First-principles data

According to hybrid DFT (HSE06), the Rh interstitial (Rh_i) in gallium(III) nitride (charge +1, spin 1, about C3v symmetry, nucleus: Ga with 4 N at 1.84 to 2.13 Å and 1 Rh at 2.30 Å, 2.3 Å from the atom with the most spin, mean of 3 alike) (remark: the isotropic part lacks core polarization) has a ⁶⁹Ga principal hyperfine coupling constant (smallest in magnitude) of -35.4 MHz, an intermediate-magnitude principal value of the ⁶⁹Ga hyperfine tensor of -39.5 MHz and a ⁶⁹Ga A-tensor eigenvalue of largest magnitude of -39.7 MHz.